ScHf6N [C2/c] by DFT-PBEsol -> calculated band gap 0.00 eV
LaAu2In3 [C2/m], (100) slab by DFT-r2SCAN -> surface energy 0.74 J/m2
C15b Laves phase MgCu4Sn, (110) slab by DFT-r2SCAN -> surface energy 1.39 J/m2
CaCu5-type ThIr5 by DFT-r2SCAN -> density 18.75 g/cm³, energy above competing phases 30 meV/atom, cohesive energy 7.39 eV/atom, states at Fermi level 0.99 per eV per atom